Simulation summary

Formula & Case & Functional & Remark & in-plane stress σ along the 5.05 Å cell vector (bulk reference at the same strain, + tensile, − compressive) [GPa] & Tension-positive in-plane stress of the strain-matched bulk at right angles to the 5.05 Å cell edge [GPa] & abs(σ_xy) of the bulk at equal strain (x ∥ 5.05 Å cell edge, xy = film plane) [GPa] \\
\hline
unsupported 6-cation-layer Hf0.5Zr0.5O2 (100) slab cleaved from the centrosymmetric orthorhombic Pbcn phase & -3% equibiaxial strain, adsorbate-free, plane-by-plane Hf/Zr alternation, hkl relative to a 4.9 × 5.7 × 5.2 Å cell & r²SCAN+rVV10 & not checked against measurements & -5.02 & -0.14 & 0.00 \\